First-principles data

Formula & Space group & Case & Functional & Result \\
\hline
Ta$_4$CuC & C2/m, no. 12 & - & r²SCAN & calculated bandgap energy 0.00 eV \\
BaCrO$_3$ & P4/mbm, no. 127 & - & r²SCAN & mass density 6.54 g/cm3; energy relative to competing phases 114 meV atom⁻¹; cohesive energy 5.39 eV per atom \\
Fe$_4$Be$_{23}$B$_4$ & R$\bar{3}$m, no. 166 & - & r²SCAN & bulk modulus B$_0$ 165 GPa \\
CrTa$_{17}$N$_9$ & Cm, no. 8 & double counting: following, bands: pbesol, kelvin: 600 & PBEsol+DMFT at 600 K & DMFT magnetic-ion character of the band-edge states (lesser of the two edge values, 0 if there is no gap or a broad band defines it) 0.00 % \\
CaBe(CO$_3$)$_2$ & Pc, no. 7 & - & G0W0 with the Bethe-Salpeter equation (from r2SCAN) & calculated E$_g$^opt (G0W0+BSE) 6.77 eV; G0W0-BSE energy of the first direct exciton 6.77 eV; calculated excitonic binding energy entering the optical bandgap 2.15 eV \\
Pd2O(SO4) & P-1 & - & r2SCAN+rVV10 & formation energy per atom -0.91 eV per atom \\
YIrO$_4$ & P2$_1$/c, no. 14 & - & HSE06 & calculated bandgap energy 1.19 eV \\
Ba3P2F4 & P4/mmm & - & r²SCAN & bulk modulus B$_0$ 49 GPa \\